First-principles data

Q: What does PET-MAD-S 1.6 (machine-learned potential) give for the Si(Al) defect in Al4Au8Ca (C2/m, no. 12) (1-in-8 replacement)?
A: The substitution energy is 1.22 eV.

Q: What does DFT-r2SCAN give for F6FeY(110) surface (Fm-3m, no. 225) (thickness t = 8.7 Å)?
A: The largest atomic spin magnetic moment is 4.051 Bohr magnetons.

Task: estimate the r²SCAN+D3(BJ)-ATM result for the (100) surface of RhPdAs (P4/nmm) (3.9 Å film).
Answer: surface energy σ 1.50 J m⁻²

Q: What does DFT-r2SCAN give for the Mn(Pt) defect (site 1 of 4) in β-NbPt3 (doped with 8.33% manganese)?
A: The lattice parameter a is 4.879 Å, the lattice constant b is 5.563 Å, the cell parameter along the c axis is 9.344 Å, the mean dopant–neighbour distance over the 12 closest atoms is 2.794 Å and the ΔV_atom/V_atom is -0.200 %.

Task: estimate the r²SCAN+D3(BJ)-ATM result for a neutral Zr vacancy (17-fold site) in Zr5Ge3O (P63/mcm) (36-atom cell).
Answer: DOS within ~0.4 eV of EF 0.399 states/eV per atom

Q: What does DFT-r2SCAN give for ordered Hf0.5Zr1.5Au(110) surface (P4mm, no. 99) (thickness t = 9.2 Å)?
A: The average nearest-neighbour interatomic distance is 2.869 Å, the geometric slab thickness excluding atomic radii is 7.100 Å and the shortest nearest-neighbor distance is 2.781 Å.

Task: estimate the HISS result for the (100) surface of V5Al3 (I4/mmm) (9.1 Å film).
Answer: calculated VBM–CBM gap 0.00 eV

Q: What does DFT-r2SCAN give for ordered Ta0.5Nb0.5Sn2 (I422, no. 97)?
A: The bulk modulus B is 107 GPa.

Task: estimate the DFT-r2SCAN result for the V(N)^0 defect (site 3 of 5) in AlGa5N5P (Cm, no. 8) (36-atom cell, chemical potentials of the pure elements).
Answer: energy of formation 2.74 eV

Task: estimate the DFT-PBEsol result for the (100) surface of Fe3RhPd2 (Cmmm) (5.7 Å film).
Answer: surface energy σ 2.28 J m⁻²

Task: estimate the DFT (LDA) result for Ag4SbSe4(110) surface (C2/m, no. 12) (thickness t = 14.7 Å).
Answer: DOS within ~0.2 eV of EF 0.341 states/eV per atom

Q: What does revTPSS give for AsNaSr(110) surface (F-43m, no. 216) (thickness t = 7.6 Å)?
A: The E_vac − E_VBM is 3.56 eV.

Task: estimate the SevenNet-0 (machine-learned potential) result for BaY2O4 (barium yttrium oxide) (Fd-3m, no. 227).
Answer: bulk modulus B 100 GPa

Task: estimate the DFT-HSE06 result for a neutral V vacancy (site 1 of 2) in V4Mo5 (C2/m) (36-atom cell).
Answer: DOS within ~0.4 eV of EF 0.598 states/eV per atom

Task: estimate the DFT-PBEsol result for Rh7Ta (Fm-3m, no. 225).
Answer: DOS within ~0.4 eV of EF 1.024 states/eV per atom

Task: estimate the PBEsol+DMFT result for the (100) surface of CaRuAsF (P4/nmm) (6.0 Å film).
Answer: maximum long-time d-shell magnetic moment in the paramagnetic phase 0.240 Bohr magnetons, largest instantaneous d-electron local moment 1.476 Bohr magnetons and mass enhancement m*/m 1.232

Q: What does r²SCAN+SOC give for the Ir(V) defect in D022 vanadium trialuminide (1-in-9 replacement)?
A: The substitution energy is -0.10 eV.

Q: What does DFT (LDA) give for Cd3MgTe5Zn(11-20) surface (R3m, no. 160) (thickness t = 4.5 Å)?
A: The electron affinity is 3.30 eV.

Task: estimate the r²SCAN+SOC result for Sc4Se3Sn (Cmmm, no. 65).
Answer: DOS within ~0.4 eV of EF 0.455 states/eV per atom

Q: What does DFT-HSE06 give for the Ca(Ta) defect (7-fold site) in B4Ta3 (Immm, no. 71) (1-in-15 replacement) (remark: doubtful: it includes the strain energy of another functional's geometry)?
A: The substitution energy is 3.07 eV.

Task: estimate the vdW-DF3-opt1 result for the I(i)^0 defect in Ag3I4Li (I-42m, no. 121) (32-atom cell, chemical potentials of the pure elements) (remark: doubtful: it includes the strain energy of another functional's geometry).
Answer: energy of formation 0.52 eV

Task: estimate the r²SCAN+SOC result for AlAsIn2N2 (Imm2, no. 44).
Answer: formation enthalpy -0.38 eV atom⁻¹

Q: What does DFT-PBEsol give for CrZnZr2(110) surface (P4/mmm, no. 123) (thickness t = 9.2 Å)?
A: The DOS within ~0.2 eV of EF is 1.013 states/eV per atom, the spin polarization near the Fermi level is -25.98 % and the largest atomic spin magnetic moment is 2.190 Bohr magnetons.

Task: estimate the DFT-r2SCAN result for the (100) surface of orthorhombic ZnSnN2 (Pna21) (8.8 Å film).
Answer: surface energy σ 1.63 J m⁻²